Simulation summary

| Crystal | Case | Theory | Remark | log10 γ (reaction probability per gas-phase collision with the surface, no blocking by the layer, 300 °C) |
|---|---|---|---|---|
| Ru(acac)3(ads) → Ru(acac)2(ads) + acac(ads) on C2H5-precovered Ru(0001) (3.1 C2H5/nm²) | 1.59 nm² cell, acac: acetylacetonate | harmonic transition-state theory on rev-vdW-DF2 | this method missed its lab check on clean surfaces' barriers; a lower path may have been missed; any barrier to entering the layer is left out; only an estimate, as no saddle converged; may be too fast, as any rise to the separated fragments isn't counted | -0.1 |
| Zn(C2H5)2(ads) → Zn(C2H5)(ads) + C2H5(ads) on Mo(110) at an acac precoverage of 2.3 nm⁻² | 1.75 nm² cell, acac: acetylacetonate | harmonic transition-state theory on RPBE//rev-vdW-DF2 | the layer has a lower arrangement that the search missed; may be too fast, as any rise to the separated fragments isn't counted | -12.4 |
| reaction Rh(acac)(CO)2* → Rh(acac)(CO)* + CO* on Rh(211) precovered with 1.7 acac per nm² | 1.78 nm² cell, acac: acetylacetonate | harmonic transition-state theory on rev-vdW-DF2 | this method missed its lab check on clean surfaces' barriers; any barrier to entering the layer is left out; may be too fast, as any rise to the separated fragments isn't counted | 0.0 |
| reaction Si2H6* → SiH3SiH2* + H* on Ir(211) precovered with 1.6 hfac per nm² | 1.82 nm² cell, hfac: hexafluoroacetylacetonate | harmonic transition-state theory on r2SCAN+rVV10//rev-vdW-DF2 | the same calculation in rev-vdW-DF2 missed its lab check on clean surfaces' barriers; any barrier to entering the layer is left out | -1.0 |